NiAs-type IrSb by r2SCAN → formation energy -0.25 eV per atom
monoclinic ordered K0.4Na0.6H [C2/m] by PBEsol → formation energy -0.20 eV per atom
tetragonal BiCaPb2Br2Cl [P4/mmm] by PBEsol → formation energy -0.95 eV per atom
monoclinic Ni2CoAu3O6 [C2/m] by HSE06 (remark: not the ground state; doubtful) → formation energy -0.77 eV per atom
monoclinic Pt2WSnS4Se4 [C2/m] by r2SCAN (remark: doubtful: it includes the strain energy of another functional's geometry) → formation energy -0.46 eV per atom
monoclinic ordered AlSe0.75S0.25 [Cm] by LDA → formation energy -0.75 eV per atom
orthorhombic SnAlMn [Pnma] by SCAN (remark: doubtful: it includes the strain energy of another functional's geometry) → formation energy 0.14 eV per atom
trigonal Zr2Hf2S3Se5 [P3m1] by rev-vdW-DF2 → formation energy -1.55 eV per atom
hexagonal WHfN2 [P-6m2] by PET-OMAD-S (machine-learned potential) → formation energy -0.93 eV per atom
rhombohedral Al2InBSb4 [R3m] by LDA → formation energy 0.14 eV per atom
triclinic GaAlIn2B2N6 [P1] by LDA (remark: doubtful: it includes the strain energy of another functional's geometry) → formation energy -0.98 eV per atom
BaTaO3 [P4/mmm] by MACE-MPA-0 (machine-learned potential) → formation energy -3.00 eV per atom
CsLiMgO2 [C2/m] by LAK (remark: doubtful: it includes the strain energy of another functional's geometry) → formation energy -2.13 eV per atom
rhombohedral AlCuNiSr [R3m] by r²SCAN-L → formation energy -0.32 eV per atom
tetragonal Pb5SnSiC [I-4] by vdW-DF-cx → formation energy 0.70 eV per atom
tetragonal AuSc2Mg [P4/mmm] by LDA → formation energy -0.46 eV per atom